Computed values

* CoCp(CO)2 adsorbed on α-cristobalite SiO2(101) with 4.9 single silanols per nm², not dissociated, surface concentration 0.61E14 cm-2: r2SCAN+rVV10 E_def,surf 0.21 eV, molecular deformation energy on adsorption 0.01 eV, adsorbate-surface interaction energy E_int at the adsorbed geometry -1.03 eV, dispersion component of the adsorption energy from the nonlocal correlation functional -0.34 eV
* amorphous InGaZnO4, Ga atom (bonded to 4 O; 3.94 Å from the defect) at interstitial H (charge -1; as H on metal; nearest metals Zn at 1.7 Å, Ga at 1.9 Å, In at 3.0 Å, In at 3.3 Å and Zn at 3.4 Å): HSE06 on r2SCAN geometries (remark: such values missed their lab check; a learned potential made the glass; usually not the lowest form at this charge; the sign means little, as η is near 1) ⁷¹Ga quadrupole coupling constant (C_Q) -15.0 MHz